Relaxed structures from a DFT study of Ir on W's site at the ⟨100⟩ edge dislocation in W (Im-3m)

They can include metastable forms and reference structures, such as a clean host or a free molecule. Learned potentials proposed many of the starting structures, and made any amorphous part.

The defect in the dipole's cell (IrW587), relaxed in PBEsol with the first 382 atoms held:
588
Lattice="33.445 0 0 0.0809 31.2054 2.2307 0 0 8.9226" pbc="T T T"
W 15.821 0.064 2.232
W 12.425 0.322 2.232
W 24.232 1.835 2.231
W 20.968 1.888 2.232
W 27.504 1.912 2.231
W 30.802 2.045 2.232
W 17.658 2.068 2.232
W 0.664 2.185 2.232
W 3.999 2.333 2.232
W 14.274 2.309 2.232
W 7.396 2.539 2.232
W 10.779 2.627 2.232
W 22.636 4.068 2.231
W 25.859 4.076 2.231
W 19.402 4.161 2.232
W 29.096 4.163 2.231
W 16.137 4.323 2.232
W 32.348 4.284 2.231
W 2.171 4.414 2.232
W 12.809 4.541 2.233
W 5.481 4.56 2.232
W 8.957 4.834 2.232
W 21.084 6.326 2.231
W 24.266 6.288 2.231
W 27.449 6.329 2.231
W 17.896 6.437 2.232
W 30.641 6.422 2.231
W 0.392 6.541 2.232
W 14.69 6.59 2.232
W 3.595 6.667 2.232
W 11.393 6.681 2.233
W 6.807 6.814 2.232
W 22.718 8.534 2.231
W 25.854 8.534 2.232
W 19.59 8.608 2.232
W 28.993 8.598 2.231
W 16.487 8.743 2.232
W 32.126 8.707 2.232
W 1.792 8.837 2.232
W 13.454 8.913 2.232
W 4.85 8.987 2.232
W 7.802 9.185 2.233
W 10.563 9.183 2.232
W 21.205 10.814 2.231
W 24.3 10.77 2.231
W 27.401 10.803 2.231
W 18.135 10.932 2.232
W 30.495 10.9 2.231
W 0.12 11.032 2.232
W 15.109 11.109 2.232
W 3.159 11.185 2.232
W 12.132 11.34 2.232
W 6.156 11.366 2.233
W 9.147 11.52 2.232
W 22.769 13.034 2.231
W 25.846 13.027 2.231
W 19.71 13.134 2.232
W 28.918 13.105 2.231
W 31.969 13.237 2.232
W 16.683 13.304 2.232
W 13.679 13.516 2.232
W 21.245 15.331 2.231
W 24.306 15.262 2.231
W 27.367 15.314 2.231
W 30.408 15.446 2.232
W 18.22 15.505 2.232
W 15.21 15.702 2.232
W 22.773 17.513 2.232
W 25.827 17.508 2.231
W 28.854 17.647 2.232
W 19.751 17.691 2.232
W 16.747 17.902 2.232
W 24.283 19.686 2.232
W 27.274 19.84 2.231
W 21.297 19.866 2.232
W 18.321 20.097 2.232
W 22.867 22.024 2.232
W 25.628 22.022 2.231
W 19.975 22.294 2.232
W 16.943 22.464 2.232
W 26.622 24.393 2.232
W 22.036 24.525 2.231
W 18.74 24.617 2.232
W 24.471 26.372 2.232
W 27.949 26.646 2.232
W 20.621 26.665 2.232
W 17.293 26.883 2.232
W 22.651 28.58 2.232
W 26.033 28.667 2.232
W 19.156 28.898 2.232
W 29.43 28.874 2.232
W 15.771 29.138 2.232
W 24.314 30.817 2.231
W 21.004 30.885 2.232
W 27.634 30.936 2.232
W 17.608 31.142 2.232
W 30.98 31.095 2.232
W 14.101 0.205 4.463
W 22.601 1.844 4.462
W 25.863 1.861 4.462
W 19.317 1.969 4.462
W 29.15 1.976 4.462
W 32.454 2.115 4.462
W 15.971 2.182 4.463
W 2.324 2.257 4.463
W 5.684 2.424 4.463
W 12.457 2.529 4.462
W 9.075 2.605 4.463
W 21.022 4.102 4.462
W 24.245 4.059 4.462
W 27.475 4.113 4.462
W 17.77 4.238 4.462
W 30.719 4.221 4.462
W 0.532 4.348 4.462
W 14.488 4.428 4.463
W 3.808 4.481 4.462
W 7.179 4.674 4.463
W 10.594 4.912 4.462
W 22.674 6.297 4.462
W 25.855 6.3 4.462
W 19.489 6.374 4.462
W 29.042 6.37 4.462
W 16.29 6.512 4.463
W 32.237 6.48 4.462
W 1.988 6.603 4.462
W 5.187 6.731 4.463
W 13.061 6.655 4.463
W 8.479 6.904 4.462
W 24.284 8.525 4.462
W 21.151 8.563 4.462
W 27.423 8.559 4.462
W 30.56 8.65 4.462
W 18.032 8.67 4.462
W 0.24 8.77 4.463
W 14.951 8.826 4.463
W 3.329 8.908 4.463
W 11.968 9.009 4.462
W 6.335 9.067 4.464
W 9.197 9.36 4.463
W 22.75 10.782 4.462
W 25.85 10.777 4.462
W 28.95 10.845 4.462
W 19.666 10.865 4.462
W 16.614 11.014 4.463
W 32.033 10.962 4.462
W 1.644 11.107 4.463
W 13.614 11.212 4.463
W 4.661 11.273 4.463
W 7.637 11.475 4.463
W 10.658 11.481 4.463
W 24.307 13.019 4.462
W 21.236 13.073 4.462
W 27.384 13.057 4.462
W 18.192 13.211 4.462
W 30.446 13.166 4.462
W 0.043 13.313 4.463
W 15.179 13.408 4.463
W 12.176 13.619 4.463
W 22.773 15.28 4.462
W 25.84 15.273 4.462
W 19.729 15.409 4.462
W 28.889 15.375 4.462
W 16.715 15.603 4.463
W 24.299 17.484 4.462
W 21.254 17.587 4.462
W 27.344 17.567 4.462
W 18.251 17.799 4.463
W 22.772 19.725 4.462
W 25.793 19.731 4.462
W 28.769 19.934 4.463
W 19.815 19.994 4.463
W 16.815 20.193 4.462
W 24.233 21.846 4.462
W 27.095 22.14 4.462
W 21.462 22.197 4.463
W 18.479 22.38 4.463
W 24.951 24.303 4.463
W 28.242 24.476 4.462
W 20.368 24.551 4.462
W 17.139 24.695 4.463
W 22.834 26.295 4.463
W 26.25 26.533 4.463
W 18.942 26.778 4.462
W 24.354 28.601 4.462
W 20.972 28.678 4.463
W 27.746 28.783 4.462
W 17.459 29.025 4.463
W 22.663 30.819 4.462
W 25.969 30.86 4.463
W 19.329 31.001 4.462
W 29.31 31.017 4.463
W 15.821 0.064 6.694
W 12.425 0.322 6.694
W 24.232 1.835 6.693
W 20.968 1.888 6.693
W 27.504 1.912 6.693
W 30.802 2.045 6.693
W 17.658 2.068 6.693
W 0.664 2.185 6.693
W 3.999 2.333 6.693
W 14.274 2.309 6.694
W 7.396 2.539 6.694
W 10.779 2.627 6.694
W 22.636 4.068 6.693
W 25.859 4.076 6.693
W 19.402 4.161 6.693
W 29.096 4.163 6.693
W 16.137 4.323 6.693
W 32.348 4.284 6.693
W 2.171 4.414 6.693
W 12.809 4.541 6.694
W 5.481 4.56 6.694
W 8.957 4.834 6.694
W 21.084 6.326 6.693
W 24.266 6.288 6.693
W 27.449 6.329 6.693
W 17.896 6.437 6.693
W 30.641 6.422 6.693
W 0.392 6.541 6.693
W 14.69 6.59 6.693
W 3.595 6.667 6.693
W 11.393 6.681 6.694
W 6.807 6.814 6.693
W 22.718 8.534 6.693
W 25.854 8.534 6.693
W 19.59 8.608 6.693
W 28.993 8.598 6.693
W 16.487 8.743 6.693
W 32.126 8.707 6.693
W 1.792 8.837 6.693
W 13.454 8.913 6.693
W 4.85 8.987 6.694
W 7.802 9.185 6.694
W 10.563 9.183 6.694
W 21.205 10.814 6.693
W 24.3 10.77 6.692
W 27.401 10.803 6.693
W 18.135 10.932 6.693
W 30.495 10.9 6.693
W 0.12 11.032 6.693
W 15.109 11.109 6.693
W 3.159 11.185 6.693
W 12.132 11.34 6.693
W 6.156 11.366 6.694
W 9.147 11.52 6.694
W 22.769 13.034 6.693
W 25.846 13.027 6.693
W 19.71 13.134 6.693
W 28.918 13.105 6.693
W 31.969 13.237 6.693
W 16.683 13.304 6.693
W 13.679 13.516 6.694
W 21.245 15.331 6.693
W 24.306 15.262 6.693
W 27.367 15.314 6.692
W 30.408 15.446 6.693
W 18.22 15.505 6.693
W 15.21 15.702 6.693
W 22.773 17.513 6.693
W 25.827 17.508 6.693
W 28.854 17.647 6.693
W 19.751 17.691 6.693
W 16.747 17.902 6.693
W 24.283 19.686 6.693
W 27.274 19.84 6.693
W 21.297 19.866 6.693
W 18.321 20.097 6.693
W 22.867 22.024 6.693
W 25.628 22.022 6.692
W 19.975 22.294 6.693
W 16.943 22.464 6.693
W 26.622 24.393 6.693
W 22.036 24.525 6.692
W 18.74 24.617 6.693
W 24.471 26.372 6.693
W 27.949 26.646 6.693
W 20.621 26.665 6.693
W 17.293 26.883 6.693
W 22.651 28.58 6.693
W 26.033 28.667 6.693
W 19.156 28.898 6.693
W 29.43 28.874 6.694
W 15.771 29.138 6.694
W 24.314 30.817 6.693
W 21.004 30.885 6.693
W 27.634 30.936 6.693
W 17.608 31.142 6.693
W 30.98 31.095 6.693
W 14.101 0.205 8.925
W 22.601 1.844 8.924
W 25.863 1.861 8.924
W 19.317 1.969 8.924
W 29.15 1.976 8.924
W 32.454 2.115 8.924
W 15.971 2.182 8.924
W 2.324 2.257 8.924
W 5.684 2.424 8.925
W 12.457 2.529 8.924
W 9.075 2.605 8.925
W 21.022 4.102 8.924
W 24.245 4.059 8.924
W 27.475 4.113 8.924
W 17.77 4.238 8.924
W 30.719 4.221 8.924
W 0.532 4.348 8.924
W 14.488 4.428 8.925
W 3.808 4.481 8.924
W 7.179 4.674 8.924
W 10.594 4.912 8.924
W 22.674 6.297 8.924
W 25.855 6.3 8.924
W 19.489 6.374 8.924
W 29.042 6.37 8.923
W 16.29 6.512 8.924
W 32.237 6.48 8.924
W 1.988 6.603 8.924
W 5.187 6.731 8.925
W 13.061 6.655 8.925
W 8.479 6.904 8.924
W 24.284 8.525 8.924
W 21.151 8.563 8.924
W 27.423 8.559 8.924
W 30.56 8.65 8.924
W 18.032 8.67 8.924
W 0.24 8.77 8.924
W 14.951 8.826 8.924
W 3.329 8.908 8.924
W 11.968 9.009 8.924
W 6.335 9.067 8.925
W 9.196 9.36 8.925
W 22.75 10.782 8.924
W 25.85 10.777 8.924
W 28.95 10.845 8.924
W 19.666 10.865 8.924
W 16.614 11.014 8.925
W 32.033 10.962 8.924
W 1.644 11.107 8.925
W 13.614 11.212 8.924
W 4.661 11.273 8.925
W 7.637 11.475 8.925
W 10.658 11.481 8.925
W 24.307 13.019 8.924
W 21.236 13.073 8.924
W 27.384 13.057 8.924
W 18.192 13.211 8.924
W 30.446 13.166 8.924
W 0.043 13.313 8.925
W 15.179 13.408 8.924
W 12.176 13.619 8.925
W 22.773 15.28 8.924
W 25.84 15.273 8.924
W 19.729 15.409 8.924
W 28.889 15.375 8.924
W 16.715 15.603 8.924
W 24.299 17.484 8.923
W 21.254 17.587 8.923
W 27.344 17.567 8.923
W 18.251 17.799 8.923
W 22.772 19.725 8.923
W 25.793 19.731 8.923
W 28.769 19.934 8.923
W 19.815 19.994 8.923
W 16.815 20.193 8.923
W 24.233 21.846 8.923
W 27.095 22.14 8.923
W 21.462 22.197 8.924
W 18.479 22.38 8.923
W 24.951 24.303 8.924
W 28.242 24.476 8.923
W 20.368 24.551 8.923
W 17.139 24.695 8.923
W 22.834 26.295 8.924
W 26.25 26.533 8.923
W 18.942 26.778 8.923
W 24.354 28.601 8.923
W 20.972 28.678 8.924
W 27.746 28.783 8.923
W 17.459 29.025 8.923
W 22.663 30.819 8.923
W 25.969 30.86 8.923
W 19.329 31.001 8.923
W 29.31 31.017 8.923
W 2.449 0.113 2.232
W 5.795 0.27 2.232
W 9.116 0.39 2.232
W 1.558 13.393 2.232
W 4.577 13.56 2.233
W 7.603 13.699 2.233
W 10.656 13.695 2.232
W 33.437 15.603 2.232
W 3.022 15.759 2.232
W 6.062 15.896 2.231
W 9.124 15.944 2.232
W 12.185 15.875 2.232
W 31.873 17.815 2.231
W 1.462 17.972 2.231
W 4.513 18.104 2.233
W 13.719 18.073 2.232
W 7.582 18.181 2.232
W 10.659 18.174 2.231
W 30.271 20.022 2.232
W 33.311 20.175 2.233
W 2.939 20.308 2.234
W 15.294 20.276 2.231
W 9.125 20.438 2.235
W 12.223 20.393 2.233
W 28.58 22.219 2.233
W 31.639 22.37 2.232
W 1.306 22.5 2.233
W 4.422 22.611 2.208
W 13.838 22.599 2.231
W 7.588 22.675 2.208
W 10.709 22.673 2.233
W 29.834 24.54 2.232
W 33.038 24.666 2.233
W 2.791 24.784 2.235
W 15.533 24.769 2.232
W 9.162 24.918 2.235
W 12.344 24.88 2.233
W 31.259 26.792 2.232
W 1.082 26.922 2.231
W 4.335 27.044 2.231
W 14.026 27.045 2.232
W 7.569 27.13 2.232
W 10.793 27.137 2.231
W 32.764 29.023 2.232
W 2.628 29.162 2.231
W 5.925 29.291 2.23
W 12.462 29.32 2.232
W 9.197 29.372 2.231
W 6.029 20.43 2.253
W 5.98 24.852 2.258
W 0.783 0.035 4.463
W 4.12 0.189 4.462
W 7.46 0.345 4.463
W 10.765 0.387 4.463
W 3.068 13.474 4.463
W 6.086 13.639 4.463
W 9.131 13.722 4.463
W 31.923 15.524 4.463
W 1.507 15.684 4.463
W 4.541 15.833 4.463
W 13.7 15.799 4.463
W 7.589 15.935 4.463
W 10.656 15.928 4.463
W 30.362 17.733 4.463
W 33.386 17.894 4.462
W 2.98 18.031 4.463
W 15.238 17.996 4.462
W 12.195 18.134 4.463
W 6.046 18.152 4.463
W 9.126 18.18 4.463
W 31.787 20.102 4.462
W 1.401 20.245 4.463
W 4.471 20.344 4.463
W 13.762 20.343 4.462
W 7.589 20.409 4.463
W 10.675 20.426 4.463
W 30.104 22.298 4.462
W 33.204 22.437 4.463
W 15.395 22.537 4.463
W 2.909 22.559 4.463
W 12.264 22.644 4.463
Ir 6.009 22.659 4.463
W 9.105 22.68 4.463
W 31.442 24.602 4.463
W 1.195 24.726 4.463
W 13.939 24.832 4.462
W 4.369 24.862 4.464
W 7.59 24.93 4.463
W 10.752 24.909 4.463
W 29.621 26.726 4.463
W 32.897 26.859 4.463
W 2.704 26.992 4.463
W 15.66 26.969 4.463
W 5.954 27.09 4.463
W 12.408 27.105 4.463
W 9.19 27.157 4.463
W 31.106 28.95 4.462
W 0.976 29.09 4.463
W 4.281 29.231 4.463
W 14.111 29.237 4.463
W 7.564 29.345 4.463
W 10.828 29.363 4.463
W 32.647 31.17 4.462
W 2.45 0.112 6.693
W 5.795 0.269 6.694
W 9.114 0.389 6.694
W 1.558 13.393 6.694
W 4.577 13.56 6.693
W 7.602 13.699 6.694
W 10.656 13.695 6.694
W 33.437 15.603 6.694
W 3.022 15.76 6.694
W 6.063 15.896 6.695
W 9.124 15.944 6.694
W 12.185 15.875 6.694
W 31.873 17.815 6.693
W 1.462 17.972 6.694
W 4.513 18.104 6.693
W 13.719 18.073 6.693
W 7.582 18.181 6.693
W 10.659 18.174 6.695
W 30.272 20.022 6.693
W 33.311 20.175 6.692
W 2.939 20.308 6.692
W 15.294 20.275 6.693
W 6.029 20.43 6.673
W 9.126 20.438 6.691
W 12.223 20.393 6.692
W 28.58 22.219 6.692
W 31.639 22.37 6.694
W 1.306 22.5 6.693
W 4.424 22.61 6.718
W 13.838 22.599 6.694
W 7.589 22.675 6.718
W 10.709 22.673 6.693
W 29.834 24.54 6.694
W 33.038 24.666 6.693
W 2.791 24.783 6.691
W 15.533 24.769 6.694
W 5.98 24.852 6.668
W 9.162 24.918 6.691
W 12.344 24.88 6.693
W 31.259 26.792 6.693
W 1.082 26.922 6.695
W 4.335 27.044 6.695
W 14.026 27.045 6.693
W 7.569 27.13 6.694
W 10.793 27.138 6.695
W 32.764 29.023 6.693
W 2.628 29.162 6.694
W 5.925 29.291 6.696
W 12.462 29.32 6.694
W 9.197 29.372 6.695
W 0.783 0.035 8.924
W 4.12 0.189 8.924
W 7.459 0.345 8.925
W 10.765 0.387 8.924
W 3.068 13.475 8.924
W 6.086 13.64 8.925
W 9.13 13.723 8.925
W 31.923 15.523 8.924
W 1.507 15.684 8.924
W 4.541 15.834 8.924
W 13.7 15.798 8.924
W 7.589 15.936 8.924
W 10.656 15.928 8.924
W 30.362 17.732 8.924
W 33.386 17.893 8.924
W 2.985 18.041 8.924
W 15.238 17.996 8.924
W 12.195 18.133 8.924
W 6.046 18.167 8.924
W 9.122 18.189 8.924
W 31.787 20.1 8.924
W 1.398 20.244 8.924
W 13.762 20.342 8.924
W 4.481 20.363 8.924
W 7.578 20.43 8.924
W 10.678 20.424 8.924
W 30.101 22.299 8.924
W 33.188 22.437 8.924
W 15.398 22.537 8.924
W 2.86 22.557 8.925
W 6.006 22.649 8.924
W 12.281 22.644 8.924
W 9.155 22.681 8.924
W 31.442 24.603 8.924
W 1.194 24.727 8.924
W 4.389 24.838 8.925
W 13.938 24.834 8.924
W 7.572 24.906 8.924
W 10.754 24.91 8.924
W 29.621 26.726 8.924
W 32.896 26.859 8.924
W 2.711 26.984 8.924
W 15.66 26.969 8.924
W 5.955 27.076 8.924
W 9.183 27.147 8.924
W 12.409 27.105 8.924
W 31.105 28.95 8.924
W 0.976 29.091 8.924
W 4.28 29.231 8.924
W 14.112 29.238 8.924
W 7.565 29.345 8.924
W 10.828 29.362 8.924
W 32.647 31.171 8.924

The defect in the perfect supercell (IrW251), relaxed in PBEsol with the first 46 atoms held:
252
Lattice="22.0824 0 0 11.0412 20.0759 0 0 0 8.9226" pbc="T T T"
W 11.041 2.231 0
W 11.041 6.692 0
W 9.464 8.923 0
W 12.619 8.923 0
W 17.35 11.153 0
W 20.505 11.153 0
W 23.66 11.153 0
W 26.814 11.153 0
W 22.082 13.384 0
W 22.082 17.845 0
W 11.041 0 2.231
W 11.041 4.461 2.231
W 9.464 6.692 2.231
W 12.619 6.692 2.231
W 7.887 8.923 2.231
W 11.041 8.923 2.231
W 14.196 8.923 2.231
W 18.928 11.153 2.231
W 22.082 11.153 2.231
W 25.237 11.153 2.231
W 20.505 13.384 2.231
W 23.66 13.384 2.231
W 22.082 15.615 2.231
W 11.041 2.231 4.461
W 11.041 6.692 4.461
W 9.464 8.923 4.461
W 12.619 8.923 4.461
W 17.35 11.153 4.461
W 20.505 11.153 4.461
W 23.66 11.153 4.461
W 26.814 11.153 4.461
W 22.082 13.384 4.461
W 22.082 17.845 4.461
W 11.041 0 6.692
W 11.041 4.461 6.692
W 9.464 6.692 6.692
W 12.619 6.692 6.692
W 7.887 8.923 6.692
W 11.041 8.923 6.692
W 14.196 8.923 6.692
W 18.928 11.153 6.692
W 22.082 11.153 6.692
W 25.237 11.153 6.692
W 20.505 13.384 6.692
W 23.66 13.384 6.692
W 22.082 15.615 6.692
W 3.117 0.001 -0.001
W 6.296 0 -0.001
W 12.62 0 0.001
W 15.786 0 0.001
W 18.965 -0.001 0.001
W 4.729 2.23 0.001
W 7.886 2.229 0.001
W 14.197 2.229 0
W 1.591 2.253 0.001
W 3.159 4.469 -0.001
W 6.31 4.462 0
W 9.464 4.461 0
W 12.618 4.461 0
W 15.772 4.461 0
W 18.923 4.469 0
W 22.082 4.457 0
W 4.731 6.691 0
W 7.886 6.691 0
W 14.197 6.691 0
W 17.351 6.691 0
W 20.506 6.69 0
W 23.658 6.69 0
W 6.309 8.923 0
W 15.774 8.924 0
W 18.928 8.923 0
W 22.083 8.923 0
W 25.237 8.923 0
W 7.886 11.153 0
W 11.041 11.153 0
W 14.196 11.153 0
W 9.466 13.386 0
W 12.617 13.386 0
W 15.773 13.386 0
W 18.927 13.385 0
W 25.238 13.384 0
W 28.393 13.385 0
W 11.041 15.619 0
W 14.2 15.607 0
W 17.351 15.615 0
W 20.505 15.615 0
W 23.659 15.615 0
W 26.813 15.614 0
W 29.964 15.607 0.001
W 12.632 17.826 0.002
W 15.769 17.846 0.001
W 18.927 17.847 0.001
W 25.237 17.847 -0.001
W 28.394 17.846 -0.001
W 4.73 0 2.23
W 7.885 0 2.231
W 14.196 0 2.231
W 17.352 0 2.231
W 3.152 2.23 2.228
W 6.309 2.231 2.229
W 9.463 2.23 2.231
W 12.619 2.231 2.231
W 15.774 2.23 2.231
W 18.931 2.23 2.229
W 22.083 2.203 2.207
W 4.731 4.46 2.231
W 7.886 4.461 2.231
W 14.197 4.461 2.23
W 17.351 4.46 2.231
W 20.506 4.458 2.231
W 23.658 4.459 2.231
W 6.31 6.693 2.231
W 15.772 6.693 2.231
W 18.928 6.692 2.232
W 22.082 6.688 2.233
W 25.237 6.692 2.231
W 17.352 8.921 2.231
W 20.506 8.921 2.23
W 23.659 8.921 2.23
W 26.813 8.921 2.231
W 6.31 11.155 2.23
W 9.465 11.155 2.23
W 12.618 11.155 2.23
W 15.772 11.155 2.231
W 7.886 13.383 2.232
W 11.041 13.387 2.232
W 14.195 13.384 2.232
W 17.351 13.383 2.231
W 26.814 13.383 2.231
W 9.466 15.616 2.231
W 12.617 15.618 2.231
W 15.772 15.616 2.231
W 18.927 15.615 2.231
W 25.237 15.615 2.23
W 28.392 15.616 2.232
W 14.194 17.847 2.229
W 17.35 17.845 2.23
W 20.504 17.846 2.231
W 23.66 17.845 2.231
W 26.815 17.846 2.23
W 29.972 17.846 2.228
W 11.04 17.873 2.206
W 1.594 -0.001 2.253
W 20.491 0.002 2.255
W 0 0 4.462
W 3.164 0 4.462
W 6.311 0 4.461
W 9.463 0 4.462
W 12.619 0 4.461
W 15.771 0 4.462
W 18.918 0 4.46
W 1.576 2.229 4.461
W 4.73 2.231 4.461
W 7.885 2.231 4.462
W 14.197 2.23 4.461
W 17.352 2.231 4.462
W 20.506 2.229 4.462
W 22.082 4.444 4.462
W 3.153 4.46 4.461
W 6.311 4.462 4.461
W 9.464 4.462 4.461
W 12.618 4.462 4.462
W 15.772 4.462 4.462
W 18.928 4.46 4.462
W 4.731 6.69 4.462
W 7.887 6.692 4.462
W 14.196 6.692 4.461
W 17.351 6.69 4.461
W 20.506 6.689 4.462
W 23.659 6.69 4.461
W 6.308 8.922 4.461
W 15.774 8.923 4.462
W 18.929 8.922 4.461
W 22.082 8.922 4.461
W 25.236 8.922 4.461
W 7.887 11.154 4.462
W 11.041 11.154 4.461
W 14.195 11.154 4.461
W 9.465 13.386 4.461
W 12.618 13.387 4.461
W 15.772 13.386 4.461
W 18.927 13.384 4.462
W 25.237 13.384 4.461
W 28.392 13.385 4.461
W 11.041 15.632 4.461
W 14.195 15.616 4.461
W 17.352 15.614 4.461
W 20.505 15.614 4.461
W 23.659 15.614 4.462
W 26.813 15.614 4.462
W 29.97 15.616 4.462
W 12.617 17.846 4.461
W 15.771 17.845 4.461
W 18.926 17.846 4.462
W 25.238 17.845 4.461
W 28.393 17.845 4.462
W 31.547 17.846 4.461
W 1.591 -0.002 6.668
W 4.73 0 6.692
W 7.885 0 6.692
W 14.197 0 6.692
W 17.352 0 6.693
W 20.488 0.001 6.67
W 3.151 2.229 6.694
W 6.308 2.23 6.693
W 9.463 2.231 6.692
W 12.618 2.23 6.692
W 15.773 2.231 6.693
W 18.93 2.229 6.694
W 22.084 2.203 6.717
W 4.731 4.46 6.691
W 7.886 4.461 6.692
W 14.196 4.461 6.692
W 17.351 4.46 6.691
W 20.506 4.457 6.692
W 23.658 4.459 6.691
W 6.31 6.693 6.692
W 15.772 6.693 6.692
W 18.928 6.692 6.691
W 22.082 6.689 6.69
W 25.237 6.692 6.691
W 17.351 8.921 6.692
W 20.505 8.921 6.692
W 23.659 8.921 6.692
W 26.813 8.921 6.692
W 6.31 11.154 6.691
W 9.465 11.155 6.692
W 12.618 11.155 6.692
W 15.772 11.155 6.692
W 7.886 13.383 6.692
W 11.041 13.387 6.69
W 14.196 13.384 6.691
W 17.351 13.383 6.692
W 26.814 13.383 6.692
W 9.466 15.616 6.692
W 12.617 15.618 6.692
W 15.772 15.616 6.692
W 18.927 15.615 6.692
W 25.237 15.615 6.692
W 28.392 15.616 6.691
W 14.192 17.846 6.694
W 17.349 17.846 6.692
W 20.504 17.845 6.692
W 23.66 17.846 6.692
W 26.814 17.846 6.693
W 29.971 17.846 6.694
W 11.04 17.872 6.716
Ir -0.001 0 8.922
W 9.462 0 8.922
W 17.354 2.229 8.922
W 20.492 2.25 8.921
W 31.532 17.822 8.922
